First-principles data

SevenNet-l3i5 (machine-learned potential) predicts that Si2SnGe in Cm has an energy relative to the composition-weighted average of SiSn and SiGe in their P63mc forms of 48.53 meV per atom.